Simulation summary

With r²SCAN, we obtain for SrCa2GeS4 (P2_1/c, #14) a formation enthalpy of -1.87 eV atom⁻¹. Calculations on Lu2OCl4 (P42/n) with r²SCAN yield a formation enthalpy of -2.79 eV atom⁻¹. Calculations on K2Ti3Sb2Te2 (P-3m1) with r2SCAN+rVV10 yield a formation enthalpy of -0.69 eV atom⁻¹. Calculations on CuHgBeAlTe4 (I-4) with r2SCAN+rVV10 yield a formation enthalpy of -0.33 eV atom⁻¹. With r²SCAN, we obtain for NaGe2N3 (Cmc2_1, #36) a formation enthalpy of -0.34 eV atom⁻¹. Calculations on W3Ni4Pt2 (P2_1/m, #11) with r²SCAN yield a formation enthalpy of -0.14 eV atom⁻¹. With HSEsol, we obtain for Mg4Cd4Zn7GeSe16 (P1) a formation enthalpy of -0.87 eV atom⁻¹. Calculations on YMg3(AsO4)(SO4)3 (P-4m2) with r²SCAN yield a formation enthalpy of -2.17 eV atom⁻¹. Calculations on SrLa2ZnO5 (I4/mcm, #140) with r²SCAN yield a formation enthalpy of -3.04 eV atom⁻¹. With r2SCANh, we obtain for La16In14SnRuO48 (P1, #1) a formation enthalpy of -2.79 eV atom⁻¹. With r²SCAN, we obtain for CrTiO5 (Pnma, #62) a formation enthalpy of -2.36 eV atom⁻¹. Calculations on Ga2V4O9 (P-3c1, #165) with r²SCAN yield a formation enthalpy of -2.45 eV atom⁻¹. Calculations on KNaBa3Al6O12 (R-3m, #166) with r²SCAN yield a formation enthalpy of -3.00 eV atom⁻¹. With revTPSS, we obtain for Ti6N7 (Cm, #8) a formation enthalpy of -1.66 eV atom⁻¹. With r2SCAN+rVV10, we obtain for Cs2PtZn (P-3m1, #164) a formation enthalpy of -0.15 eV atom⁻¹. Calculations on SbO(PO4) (C2/c, #15) with r²SCAN yield a formation enthalpy of -1.94 eV atom⁻¹. Calculations on Cs3Sc8Zr3Se16 (R3m, #160) with GGA-PBEsol yield a formation enthalpy of -1.61 eV atom⁻¹. Calculations on Ta3NbGa2C (Fd-3m, #227) with r²SCAN yield a formation enthalpy of -0.47 eV atom⁻¹. Calculations on Mn3FeCo4 (R-3m, #166) with r²SCAN yield a formation enthalpy of -0.15 eV atom⁻¹. With r²SCAN, we obtain for Ti2WC2N (P6_3/mmc, #194) a formation enthalpy of -1.02 eV atom⁻¹. With r²SCAN, we obtain for Hf10TlGa3C6Bi (P3m1, #156) a formation enthalpy of -0.82 eV atom⁻¹. Calculations on K2In3Sn2B4N4 (P-6m2) with r²SCAN yield a formation enthalpy of -0.77 eV atom⁻¹. With PBE0, we obtain for Y5AlSi6O21 (C2) a formation enthalpy of -3.31 eV atom⁻¹. Calculations on Cs2AgYCl6 (Fm-3m, #225) with r2SCAN+rVV10 yield a formation enthalpy of -2.23 eV atom⁻¹. Calculations on NaAlSnP2 (Pnma, #62) with r2SCAN+rVV10 yield a formation enthalpy of -0.46 eV atom⁻¹. With HSE, we obtain for LaThGeSi3 (Imm2, #44) a formation enthalpy of -0.66 eV atom⁻¹. With r²SCAN, we obtain for Ti8CuC3N4 (P4_332, #212) a formation enthalpy of -1.27 eV atom⁻¹. Calculations on CuPt-ordered In2SbAs (R3m) with r2SCAN+rVV10 yield a formation enthalpy of -0.25 eV atom⁻¹. With r2SCAN+rVV10, we obtain for Rh2IrS4 (C2/m) a formation enthalpy of -0.60 eV atom⁻¹. Calculations on RbFe(CO3)(SeO3) (R3, #146) with r2SCAN+U+rVV10 yield a formation enthalpy of -1.53 eV atom⁻¹. With r2SCAN+rVV10, we obtain for CsZr4N5 (R-3m, #166) a formation enthalpy of -1.70 eV atom⁻¹. Calculations on Ni2PdPt6 (P-31m, #162) with r²SCAN yield a formation enthalpy of -0.09 eV atom⁻¹.